Within RPBE on rescaled r²SCAN geometries, the V_Ni–S complex in cubic NiAl (Pm-3m, cubic) (S adjacent to 8 Al and 6 Ni) (remark: not checked against measurements) is found to have a binding energy of interstitial S to the vacancy (positive if they attract, without zero-point energy) of 2.39 eV and a binding energy of interstitial S to the vacancy (positive if they attract, with zero-point energy from r2SCAN) of 2.43 eV. Within HSE06 hybrid DFT, a missing oxygen atom near the interface of o-Hf0.5Zr0.5O2(100) on a-SiO2 (3.0 Å into orthorhombic Hf0.5Zr0.5O2 from interface 2, site bonded to 2 Hf + 1 Zr) (remark: one site in one model) is found to have a net spin moment (charge state +2) of 0.00 μB and a shortest distance across the vacancy, Hf-Zr (charge state +2) of 4.06 Å. Within optB88-vdW//rev-vdW-DF2, the CH3C(CH2)CHC(CH2)CH2 + O → CH3C(CH)CHC(CH2)CH2 + OH reaction with all species adsorbed on Ru(10-15) (remark: the same calculation in rev-vdW-DF2 missed its lab check) is found to have an activation barrier from the separately adsorbed reactants of 2.17 eV. Within harmonic transition-state theory on rev-vdW-DF2, AlI3* → AlI2* + I* on Al/Rh-terminated RhAl(110) (remark: this method missed its lab check on barriers; a pose with a barely broken bond is lower; it probably has a faster way to split; no saddle, as the path falls straight to the products) is found to have a log10 of the backward rate constant in s⁻¹ (300 °C, per site at unit coverages) of 10.3. the gas-phase dissociation GeCl3(dmp)⁺ → GeCl3⁺ + dmp (dmp: 3-dimethylaminopropyl) was studied in ωB97M-V//ωB97X-D3(BJ) (remark: not checked against measurements), where its dissociation energy at 0 K equals 4.05 eV. P on O's site in HfZrO4 (P-1) (an ordered alloy, on the 2i site with 1 Hf + 2 Zr + 1 O neighbours at a mean 2.20 Å) was studied in HSE06 hybrid DFT (remark: a further charge may be stable; not checked against measurements), where its highest stable charge equals 5 e and its lowest stable charge equals -1 e. Within DFT (PBEsol), wurtzite Al0.75Sc0.25N:Ca (6.25% of cation sites) with compensating N vacancies (2.08% of N sites) (σ = 0, Al33Sc12Ca3N47 SQS (one configuration), homogeneous P reversal, wurtzite → h-BN-like → inverted wurtzite) (remark: the same calculation in r2SCAN+rVV10 missed its lab check; real films switch at far lower fields) is found to have an intrinsic coercive field from the path's steepest slope (forward) of 11.9 MV/cm and an intrinsic coercive field from the path's steepest slope (backward) of 8.8 MV/cm. the SiF3I* → SiF2I* + F* step on ruthenium/silicon-terminated CsCl-type RuSi(110) was studied in optB88-vdW//rev-vdW-DF2 (remark: not checked against measurements), where its reaction energy (each species adsorbed separately) equals -0.85 eV. gaseous Ni(acac)2 (acac: acetylacetonato) was studied in r²SCAN-D4//PBE0-D3(BJ) (remark: a ground state's spin is unsure; the program warned about an electronic state), where its energy of the triplet relative to the singlet equals 22.3 kJ/mol. the aqueous cleavage of the Si-N bond of Si(OH)3-N(SiH3)2 (a cluster model of silicon nitride) by water (helped by H2PO4⁻) (3 further explicit waters, etchant at 1 mol/L, associative path) was studied in LC-ωPBE-D3(BJ)/SMD//B3LYP-D4 (remark: this method missed its lab check; ωB97M-V's Si-N barriers are far below those from measured etch rates), where its Gibbs energy barrier at 25 °C (largest rise from the reactants or any minimum reached first) equals 81.2 kJ/mol and its log10 of the Eyring rate per bond in s⁻¹ (25 °C, 1 mol/L of etchant) equals -1.4. An O atom (bonded to 1 In and 2 Ga; 3.40 Å from the defect) at an O vacancy (charge +2; the missing O was bonded to 2 Ga and 1 Zn; nearest metals Ga at 2.5 Å, Ga at 2.9 Å, Zn at 3.0 Å, Ga at 3.6 Å and In at 3.8 Å) in low-density amorphous structure of InGaZnO4 at 4.75 grams per cubic centimetre was studied in LAK on r²SCAN geometries (remark: such values missed their lab check; a learned potential made the glass), where its quadrupole coupling C_Q of ¹⁷O equals 3.89 MHz. An Al substitutional on Si in zircon-type HfSiO4 was studied in HSE06 hybrid DFT (remark: a further charge may be stable; not checked against measurements), where its highest stable charge equals 0.00 e and its lowest stable charge equals -1 e. P at the Σ7 (321)[-111] symmetric tilt grain boundary in bcc W (interstitial, 1.06 solute atoms per nm²) was studied in PBEsol + SOC + Landauer transport (remark: the same calculation in r2SCAN missed its lab check on pure metals' clean boundaries; may not be converged), where its specific resistance added to the clean boundary's equals 0.12 fΩ m², its specific resistance equals 1.40 fΩ m², its mean electron reflection probability equals 52.1 % and its Landauer conductance per area equals 0.3722 ×10¹⁵ S/m². An F atom (in C5HF6O2; bonded to C; F-C 1.33 Å; one of 3 alike) of reacted hexafluoroacetylacetone (enol) (split into C5HF6O2 (on Ga and O) and H (on O)) on bare (010) β-Ga2O3 (adsorption density 0.73 nm⁻²) was studied in r²SCAN on r²SCAN+rVV10 geometries (remark: the surface is metastable, as it has a lower form; other products may be lower), where its Bader charge of F (ground state) equals -0.66 e, its Bader charge of F (with the core hole, counting its charge) equals 0.07 e, its adsorbate's gain of Bader electrons with the core hole (which overstates the charge transfer) equals 0.18 and its range of the initial-state F 1s shifts over the like atoms (highest less lowest) equals 0.29 eV. charge-compensated La-doped tetragonal Hf0.5Zr0.5O2 (P42/nmc) with La on 6.25% of cation sites and vacancies on 1.56% of O sites (ε_xx = ε_yy = -3% referred to the polar phase's (111) plane, this phase's own lowest-energy orientation, one SQS realization, Hf15Zr15La2O63) was studied in r²SCAN+rVV10 (remark: not checked against measurements; the tetragonal cell is distorted, and is tetragonal only on average), where its shortest edge of the pseudocubic cell equals 5.134 Å, its middle edge of the pseudocubic cell equals 5.142 Å and its longest edge of the pseudocubic cell equals 5.327 Å. Within ωB97X-D3(BJ), gaseous TaCl4(NHMe)⁻ (doublet, anion of: tetrachloro(methylamido)tantalum) is found to have a largest Cl-Ta-N angle of 114 degrees. Within PBEsol on rescaled r²SCAN geometries, the V_Pd–O complex in hexagonal Pd2Si (P-62m, hexagonal) (symmetry-distinct Pd site of lowest energy, O–Si coordination number 2, vacancy creation included, O2 gas and elemental Pd as reservoirs) (remark: not checked against measurements; the whole cell distorts, so it may depend much on the cell's size) is found to have a solution energy (without zero-point energy) of 0.45 eV and a solution energy (with zero-point energy from r2SCAN) of 0.48 eV. HCl adsorbed on the hydroxylated monoclinic ZrO2 (-111) surface (4.5 bridging OH/nm²) (coverage 0.75 per nm², reacted: split into Cl (on Zr) and H (on O), 1 Cl-H bond opened) was studied in r²SCAN+rVV10 (remark: not checked against measurements), where its reactive adsorption energy from the gas (negative if exothermic) equals -1.82 eV. Within r2SCAN meta-GGA, an O atom (bonded to 3 In and 1 Zn; 3.56 Å from the defect) at interstitial H (charge -1; as a hydroxyl; nearest metals In at 2.6 Å, In at 2.7 Å, In at 2.7 Å, Zn at 2.8 Å and Ga at 2.9 Å) in amorphous indium gallium zinc oxide with an atomic ratio of In:Ga:Zn = 5:1:6 (remark: such values missed their lab check; a learned potential made the glass; metals trap two of the electrons, and in HSE06 such forms are almost never as stable as charge +1; includes a lasting rearrangement of the glass) is found to have a quadrupole coupling C_Q of ¹⁷O of 1.73 MHz and a field-gradient asymmetry η of 0.38. Within ωB97M-V//r²SCAN+rVV10, the reaction PH3(g) + CH3* → PH2* + CH4(g) (exchange with a surface group; the molecule's H atom bonds to the surface group's C atom, and the rest of the molecule stays on the surface) at a surface Al atom on otherwise uncovered (110) surface of AlAs (neighbouring As site occupied by H, cell area 1.36 nm²) (remark: not checked against measurements) is found to have an activation barrier (from the adsorbed state) of 1.31 eV, a transition-state energy (relative to the separated reactants) of 0.23 eV and a reverse barrier (from the adsorbed products) of 1.10 eV. hexagonal BaPt (P63/mmc, hexagonal) (r²SCAN geometry) was studied in LAK + Boltzmann transport with a constant mean free path (remark: the same calculation in r2SCAN missed its lab check; a component's sign depends on the scattering that is assumed), where its ordinary weak-field Hall coefficient at 295 K (negative if electron-like) (field along a) equals -3.32 ×10⁻¹⁰ m³/C, its ordinary weak-field Hall coefficient at 295 K (negative if electron-like) (field along c) equals 10.9 ×10⁻¹⁰ m³/C and its ordinary weak-field Hall coefficient at 295 K (negative if electron-like) (averaged over directions) equals 1.41 ×10⁻¹⁰ m³/C. The reaction Hf* + H(Me2amd)(g) → Hf(Me2amd)* + H* (on O) (Me2amd = N,N'-dimethylacetamidinate) at a top Hf atom (originally bonded to 6 O) on clean (-111)-oriented slab of monoclinic HfO2 (surface unit cell of 1.31 nm²) was studied in rev-vdW-DF2//r²SCAN+rVV10 (remark: not checked against measurements), where its reaction energy of the ligand's uptake equals -1.94 eV. a 6-atom Sn cluster on Si(111), with one H on each top Si atom (lowest form found, unreacted with the surface) was studied in rev-vdW-DF2 (remark: the same calculation in r2SCAN+rVV10 missed its lab check), where its binding energy per atom against isolated adatoms (positive if bound) equals 1.95 eV. CH4 adsorbed on the clean Ti(0001) surface (molecular adsorbate, areal density 0.84 nm⁻²) was studied in vdW-DF2 (remark: the same calculation in r2SCAN+rVV10 missed its lab check; the program warned about an electronic state), where its adsorption energy (negative if bound) equals -0.10 eV.